{"compound": "GaN", "system": "point defect Pb_Ga, charge 0, spin 1/2, about C3v symmetry, nucleus: Ga with 4 N at 1.93 to 1.96 Å, 5.26 Å from the atom with the most spin, mean of 3 alike", "method": "HSE", "remark": "the isotropic part lacks core polarization", "A_iso(⁶⁹Ga) [MHz]": -16.2, "⁶⁹Ga anisotropic hyperfine parameter b (A∥ = a + 2b) [MHz]": 1.83}